DFT results

## 4H-carborundum (space group P63mc), Cl dopant on a C site adjacent to a B dopant on a Si site, 4H structure, charge state 0, at the carbon site coordinated by 4 Si at 1.88 to 1.90 Å and the silicon site coordinated by 4 C at 1.88 to 1.89 Å
DFT (r2SCAN) results
remark: such values missed their lab check; the frozen core may make Si's shifts 10 to 20% too large
initial-state Si 2p core-level binding-energy shift relative to the perfect crystal (single atom 2.8 Å from the defect center, lower value of the 2 inequivalent sites at that distance): 0.92 eV
initial-state Si 2p core-level shift (CLS, binding-energy scale) from pristine bulk for one atom in the shell 2.8 Å from the defect center, higher in value of the shell's 2 site classes: 0.98 eV
average initial-state Si 2p core-level shift (CLS, binding-energy scale) from pristine bulk for 2 atoms in the shell 3.1 Å from the defect center, lower in value of the shell's 2 environments: -0.08 eV
mean Si 2p BE shift vs. defect-free bulk in the initial-state approximation (3 atoms 3.1 Å from the defect centre, higher-valued of 2 groups at this distance): 0.16 eV
initial-state Si 2p core-level binding energy shift relative to the pristine crystal for an atom 3.2 Å from the defect center: -0.70 eV
average initial-state Si 2p core-level shift (CLS, binding-energy scale) from pristine bulk for 2 atoms in the shell 3.7 Å from the defect center, lower in value of the shell's 2 environments: -0.07 eV